First-principles data

Ca2HfSiO6 in P21/c was studied in DFT-r2SCAN, where its volume equals 10.9 Å³/atom.

Within DFT-HSE06, rhombohedral Al2FeO6V in R3 is found to have a volume of 9.3 Å³/atom.

Within DFT-r2SCAN, Ni4Pd2In2N in I4/mmm is found to have an energy of formation of -0.21 eV/atom.

Within DFT-r2SCAN, cubic magnesium selenide (MgSe) in Pa-3 is found to have a density of 3.54 g/cm³, an energy above competing phases of 119 meV/atom and a cohesive energy of 3.48 eV/atom. When MgSe (phase not stated) is measured, the cohesive energy is 662 kJ/mol (heats of formation). When MgSe (rock salt, Fm-3m) is measured, the density is 4.21 g/cm³.

Within DFT-r2SCAN, La4IrP2F2 in R-3m is found to have a surface energy of the lowest termination of the easiest face of 0.28 J/m² and a work function of the lowest termination of the easiest face of 2.54 eV.

Within r2SCAN+rVV10, monoclinic Bi18GdSb5Se36 in Pm is found to have a bulk modulus of 32 GPa.

hexagonal LaNiZn (21-30) in P-62m (no spin) was studied in DFT-PBEsol, where its surface energy equals 1.19 J/m2.

Within DFT-PBEsol, rhombohedral Ga2Li2Ni2Si in R-3m is found to have a shear modulus of 60 GPa and a Young's modulus of 152 GPa.

Cu2CdGe3S8 in P2 was studied in DFT-r2SCAN, where its net moment equals 0.00 μB/atom.

monoclinic Fe5O21Sr9W in Cm was studied in r2SCAN+U, where its volume equals 12.9 Å³/atom.

Within DFT-r2SCAN, monoclinic Bi2O12Rb3V3 in C2/c is found to have a bulk modulus of 41 GPa.

orthorhombic B2Os2Y in Fddd was studied in DFT-r2SCAN, where its energy of formation equals -0.54 eV/atom.

Cu3Pb in P4/nmm was studied in DFT-r2SCAN, where its energy of formation equals 0.11 eV/atom.

Within DFT-r2SCAN, LiYGaPN4 in I-4 is found to have a net moment of 0.00 μB/atom.

monoclinic C2GdO4Ti4 in P2/m was studied in DFT-r2SCAN, where its density equals 5.72 g/cm³, its energy above competing phases equals 71 meV/atom, its cohesive energy equals 6.91 eV/atom and its states at Fermi level equals 0.32 per eV per atom.

Within DFT-r2SCAN, monoclinic Ag2BiBr2F3 (100) in C2/m is found to have a surface energy of 0.05 J/m2.

monoclinic AgCl6CuRe in P21 was studied in DFT-HSE06, where its theoretical band gap equals 2.30 eV.

La2Po2O7 in Fd-3m was studied in DFT-r2SCAN, where its density equals 7.65 g/cm³, its energy above competing phases equals -24 meV/atom and its cohesive energy equals 5.23 eV/atom.

cubic stannic selenite (Sn(SeO3)2) in Pa-3 was studied in DFT-r2SCAN, where its energy of formation equals -1.14 eV/atom.

trigonal BaMg4N4Sr in P-3m1 was studied in DD-RSH-CAM with spin-orbit coupling, where its theoretical excess of the least direct gap over the band gap by DD-RSH-CAM equals 0.22 eV.

orthorhombic CsF6KMg2 in Cmcm was studied in r2SCAN+rVV10, where its theoretical band gap equals 7.09 eV.

Within r2SCAN+rVV10, monoclinic As36EuGa18GeIn16 in Pm is found to have an energy of formation of -0.37 eV/atom.

Within DFT-r2SCAN, SrFe7Sc15InS32 in R3m is found to have a net moment of 0.07 μB/atom.

Within DFT-r2SCAN, tetragonal Ba2FeO6Ti in I4/mmm is found to have a bulk modulus of 139 GPa.